Calculated properties

B2 adsorbed on Al-terminated RuAl(100) / optB88-vdW//rev-vdW-DF2 (remark: the same calculation in rev-vdW-DF2 missed its lab check) / formation energy (against BH3(g) and H2(g)) 0.23 eV
NO on Se's site in free-standing monolayer 2H-MoSe2 / dielectric-dependent range-separated hybrid r2SCAN / most stable charge with Fermi level in mid gap 0.00 e / highest stable charge 1 e / lowest stable charge -1 e